Simulation summary

formula & system & theory & remark & ω_harm (intensity-weighted mean) [1/cm] \\
\hline
amorphous SiO2 with 4.1 OH per nm² & band of the O-H stretch of weakly hydrogen-bonded OH bonded to Si (2 modes per cell) at the reacting site after the step O-H* + O-MoCl4* → (O)2MoCl3* + HCl (earlier: MoCl5 binds at O-H and loses Cl as HCl), 1.5 nm² cell & rev-vdW-DF2 & such values missed their lab check in r2SCAN+rVV10; one small patch, and a learned potential made the glass; the product may have lower forms & 3551 \\